Q: What does LAK on r2SCAN geometries give for a Ga atom (bonded to 4 O; 3.95 Å from the defect) at an O vacancy holding one H (charge -1; as H on metal; the missing O was bonded to 3 In; nearest metals In at 2.0 Å, In at 2.2 Å, In at 2.3 Å, Ga at 3.2 Å and Zn at 3.6 Å) in amorphous InGaZnO4 of low density (4.75 g/cm³) (remark: such values missed their lab check; a learned potential made the glass; it may ionize in a larger cell; metals trap two of the electrons, and in HSE06 such forms are almost never as stable as charge +1)?
A: The C_Q(⁷¹Ga) is -7.9 MHz.